Simulation summary

* gas-phase reaction B(NEt2)3 → B(NEt2)2 + NEt2: ωB97M(2)//PBE0-D3(BJ) (remark: not checked against measurements) bond dissociation enthalpy, ΔH_298 455.7 kJ mol⁻¹
* gas-phase reaction In(NMe2)2 → In(NMe2) + NMe2: ωB97M(2)//PBE0-D3(BJ) (remark: not checked against measurements) bond dissociation enthalpy, ΔH_298 63.5 kJ mol⁻¹